When thermal ALD of Ni on Ni(111) from Ni(dmap)2, then (CH3)3CNH2 (doses: 10 Pa for 2 s then 100 Pa for 10 s, with 5 s purges, dmap: 1-dimethylamino-2-propoxide) is calculated with a mean-field microkinetic model on optB88-vdW//rev-vdW-DF2 (worse than guessing on published processes) (remark: this model missed its lab check; the model has no sink for the precursor's carbon, so any that stays limits growth; no growth of Ni, with solid C favoured; that may be false, as this functional puts deposition too far uphill; not yet steady), the net Ni gain per ALD cycle at a substrate temperature of 100 °C is 0.00 atoms/nm².
We ran DFT-r2SCAN on an O atom (bonded to 4 In; 3.99 Å from the defect) at interstitial H (charge -1; as a hydroxyl; nearest metals Zn at 2.6 Å, Zn at 2.6 Å, In at 2.6 Å, In at 2.6 Å and Ga at 2.7 Å) in a-In–Ga–Zn–O with cation ratio In:Ga:Zn = 5:1:3 (remark: such values missed their lab check; a learned potential made the glass; metals trap two of the electrons, and in HSE06 such forms are almost never as stable as charge +1; includes a lasting rearrangement of the glass) and found that its ¹⁷O quadrupole coupling C_Q (eQV_zz/h) is 2.47 MHz and its asymmetry parameter of the nuclear quadrupole interaction is 0.67.
When one impact of a neutral 25 eV Kr atom on clean (111)-oriented copper surface (θi = 0° from the normal, aim point 0.1 Å off the topmost Cu, impact parameter b = 0.10 Å (top Cu) and 1.36 Å (Cu, 2.1 Å deep), T_slab = 0 K, depth = 0 at the topmost host atom, positive downward) is calculated with r2SCAN molecular dynamics (remark: one trajectory, not a mean), the Ek(slab) after 1.3 fs is 0.00 eV, the Ek(slab) after 9.8 fs is 0.00 eV, the Ek(slab) after 18.4 fs is 0.00 eV, the Ek(slab) after 27.1 fs is 0.01 eV, the Ek(slab) after 36.4 fs is 1.82 eV and the Ek(slab) after 38.7 fs is 4.66 eV.
When Si–C bond cleavage by HF in the low-k organosilicate cluster model Si(OH)3-CH3 in aqueous solution (cluster-continuum, 1 added explicit waters, etchant at 1 M, addition–elimination via an adduct) is calculated with ωB97M-V/SMD//B3LYP-D4 (remark: this method missed its lab check), the gas-phase electronic contribution to ΔG‡ at 25 °C is 156.9 kJ/mol, the implicit solvation term in ΔG‡ (25 °C) is -36.1 kJ/mol, the ZPE correction to the activation free energy at 25 °C is 0.0 kJ/mol, the finite-temperature enthalpy correction to the Gibbs free energy barrier (without ZPVE) at 25 °C is -1.1 kJ/mol and the −TΔ‡S (25 °C) is 43.5 kJ/mol.
We ran HSE06-D3//r2SCAN+rVV10 on hexafluoroacetylacetone (enol) adsorbed on hydroxylated monoclinic HfO2(-111), with 2.3 terminal OH, 2.3 bridging OH and 2.3 H2O per nm² (molecular adsorption, coverage 0.76 nm⁻²) (remark: not checked against measurements; at best metastable, as a reacted form is lower in r2SCAN+rVV10; a bond of the surface opens) and found that its adsorption energy, defined as E(adsorbate/surface) − E(surface) − E(free adsorbate) is -0.86 eV.
We ran r2SCAN+rVV10 on GaN(10-10), bare before modification, with each of 4.1 N per nm² replaced by 3 Br (cell area 0.99 nm²) (remark: a rebuilt layer, which a real surface needn't reach) and found that its shift of the vacuum level from the unmodified surface, relative to the potential deep in the slab is 1.16 eV.
We ran DD-r2SCAN + one-dimensional multiphonon theory with HSE06 coupling on a cobalt-on-magnesium substitution in rock-salt MgO (net spin moment: 2 μB for charge +1, 3 μB for charge 0, metastable defect configuration for charge +1) (remark: a lower electronic state was found; the carrier changes its orbital on the way; from an extrapolated curve; other routes probably dominate; such values missed their lab check badly, and real capture can be far faster) and found that its direct nonradiative multiphonon hole capture cross section at T = 300 K, initial charge state 0 is 1.8e-19 cm².
When gaseous BMe2(Me-amd) (name: (N,N'-dimethylacetamidinato)dimethylborane) is calculated with r2SCAN-D4//ωB97X-D3(BJ) (remark: not checked against measurements), the IP_vert is 7.78 eV and the adiabatic IE is 7.43 eV.
We ran G0W0@ωB97X-D3(BJ)//ωB97X-D3(BJ) on gaseous OsBr4 (name: osmium tetrabromide) (remark: not checked against measurements; a ground state's spin is unsure) and found that its binding energy of occupied level 1, counted from the highest, with levels of like energy grouped is 8.6 eV, its binding energy of occupied level 2, counted from the highest, with levels of like energy grouped is 10.8 eV, its binding energy of occupied level 3, counted from the highest, with levels of like energy grouped is 11.9 eV, its binding energy of occupied level 4, counted from the highest, with levels of like energy grouped is 13.0 eV, its binding energy of occupied level 5, counted from the highest, with levels of like energy grouped is 13.3 eV and its binding energy of occupied level 6, counted from the highest, with levels of like energy grouped is 13.9 eV.
We ran ωB97X-D3(BJ) on the gas-phase reaction MoH2Cp2 + cyclo[NHSiH2NHSiH2] → MoH(NHSiH2NHSiH3)Cp2 (second reactant: a molecular model of a silazane ring of two Si; surface modeled: silicon nitride) and found that its reacting Mo-H bond length in reactant 1 is 1.67 Å, its BO_Mayer(Mo–H) of the reacting bond in reactant 1 is 0.84 and its Hirshfeld atomic charge on molybdenum in reactant 1 is 0.35 e.
We ran DFT-r2SCAN on ZnO [P63mc, no. 186] (wurtzite-type, uniaxial tension along [2-1-10] superimposed on a constant 8 GPa hydrostatic pressure, other stresses relaxed, stress and strain excluding the hydrostatic preload) and found that its lowest normal-mode frequency of a small supercell at tensile strain ε = 13.1% (centre-of-mass translations omitted, negative for an unstable mode) is 1.86 THz.
We ran r2SCAN on HSE06 geometries on an aluminum–tungsten defect pair (Al_Hf–W_Hf) in HfZrO4 [Pc, no. 7] (polar orthorhombic phase, Hf and Zr in alternate (001) planes, charge -1, spin 1, about C1 symmetry, nucleus: Zr with 7 O at 2.02 to 2.34 Å, 3.41 Å from the atom with the most spin) (remark: hardly checked against measurements for such a metal; the isotropic part is numerically unsure by about 3 MHz; the isotropic part lacks core polarization; in a test radical the isotropic part was over 25% off the all-electron value) and found that its ⁹¹Zr isotropic hyperfine coupling constant is -4.80 MHz.